Simulation summary

crystal	symmetry	system	method	result
Ta9Nb2	C2/m	(001) surface, 10.9 Å film	rev-vdW-DF2	DOS near EF (about ±0.2 eV) 1.319 states/eV per atom
Cr2SnTe4	I4_1/amd	-	GGA-PBEsol	maximum local spin moment 3.145 μ_B